1. the transition state of the gas-phase ligand exchange GeH2Cl2 + SiH4 → GeH3Cl + SiH3Cl, singlet path: ωB97X-D3(BJ) Si-Cl distance (forming bond) 2.52 Å, Si-Cl Mayer bond order (forming bond) 0.48